Simulation summary

Task: estimate the MACE-MPA-0 (machine-learned potential) result for a neutral Ni monovacancy in tetragonal Hf4NiAl (space group P4/mcc, tetragonal) (vs. pure elements, 24 atoms/cell).
Answer: defect formation energy 2.12 eV

Q: What does rVV10 give for a neutral Se vacancy (site 2 of 9) in Pt5Se9Te (space group P1) (30-atom cell, from the pure elements)?
A: The defect formation energy is 1.75 eV.

Task: estimate the PBEsol result for a neutral As monovacancy (site 2 of 6) in orthorhombic In2Ga5As6Sb (space group Imm2, orthorhombic) (vs. pure elements, 28 atoms/cell).
Answer: defect formation energy 2.34 eV

Task: estimate the optB88-vdW result for a neutral Bi monovacancy (next to 2 Bi, 1 Sb and 3 Sn) in triclinic Sn3SbBi3 (space group P-1, triclinic) (vs. pure elements, 28 atoms/cell) (remark: doubtful: it includes the strain energy of another functional's geometry).
Answer: defect formation energy -0.11 eV